Simulation summary

According to HSE, MoNCl3 [P-1] has a calculated energy band gap of an isolated layer of 2.83 eV.

According to r2SCAN+rVV10, the (100) facet of Sn2Se3 [Pnma, no. 62] (terminated by Sn (out of SnSe), with Se (out of SnSe), Se, Sn (out of SnSe), Se (out of SnSe) and SnSe beneath, from the bulk band edges) has an ionisation energy of 4.72 eV.